Task: estimate the DFT-r2SCAN result for tetragonal La2Pt2O5 [P42/m, No. 84].
Answer: atomic volume 14.2 Å3/atom

Q: What does DFT-r2SCAN give for monoclinic cesium niobate [P21/c, No. 14] (remark: without LO-TO splitting)?
A: The highest phonon wavenumber at q = 0 (without LO–TO splitting) is 873 cm-1.

Q: What does DFT-r2SCAN give for triclinic KSmHP3O10 [P-1, No. 2]?
A: The rms displacement u_rms of O along [100] at T = 298 K is 0.108 angstrom, the r.m.s. amplitude of vibration of oxygen parallel to the b axis at 298 K is 0.112 angstrom and the root mean square atomic displacement (O, ∥ c, 298 K) is 0.108 angstrom.

Task: estimate the r2SCAN+U result for monoclinic nickel oxalate [P21/c, No. 14] (temp. 300 K).
Answer: a-axis κ_ph within one 100 nm crystallite 9.8 W/m·K, lattice thermal conductivity κ_L of an individual 100 nm crystallite along the b axis 3.7 W/m·K and lattice contribution to the thermal conductivity along c within one grain of size 100 nm 5.2 W/m·K

Task: estimate the r2SCAN + spin-orbit coupling result for holes in ZnSc2Se4 [Fd-3m] (remark: The undoped crystal's own electrons and holes change the coefficient by 10 μV/K or more up to 10¹⁸ per cm³ at 600 K and up to 10¹⁹ at 900 K, and the second set's often at heavier doping and lower temperature too. Those values, of which some even have their sign reversed, hang on the gap, and on giving electrons and holes the same relaxation time. r2SCAN usually makes a gap too narrow. HSE06 gives these bands a gap of 0.85 eV).
Answer: maximum power factor divided by relaxation time at 300 K 5.5 ×10¹⁰ W/(m K² s), maximum power factor divided by relaxation time at 600 K 15 ×10¹⁰ W/(m K² s) and maximum power factor divided by relaxation time at 900 K 29 ×10¹⁰ W/(m K² s)

Q: What does r2SCAN + spin-orbit coupling give for hole transport in trigonal BaGaGeH [P3m1, No. 156] (remark: The undoped crystal's own electrons and holes change the coefficient by 10 μV/K or more up to 10¹⁸ per cm³ at 600 K and up to 10¹⁹ at 900 K, and the second set's often at heavier doping and lower temperature too. Those values, of which some even have their sign reversed, hang on the gap, and on giving electrons and holes the same relaxation time. r2SCAN usually makes a gap too narrow. HSE06 gives these bands a gap of 0.81 eV)?
A: The thermopower at 900 K for a doping level of 1e+18 cm⁻³ is -109 μV K⁻¹, the thermopower at 900 K for a doping level of 1e+19 cm⁻³ is 389 μV K⁻¹, the thermopower at 900 K for a doping level of 1e+20 cm⁻³ is 262 μV K⁻¹ and the thermopower at 900 K for a doping level of 1e+21 cm⁻³ is 136 μV K⁻¹.

Task: estimate the DFT-r2SCAN result for orthorhombic MgSn2O3 [Pnma, No. 62].
Answer: static ε_r 16.0

Q: What does r2SCAN+U give for double perovskite Ca2CoTeO6 (temp. 600 K)?
A: The a-axis κ_ph within one 100 nm crystallite is 2.3 W/m·K, the lattice thermal conductivity κ_L of an individual 100 nm crystallite along the b axis is 2.3 W/m·K and the lattice contribution to the thermal conductivity along c within one grain of size 100 nm is 2.4 W/m·K.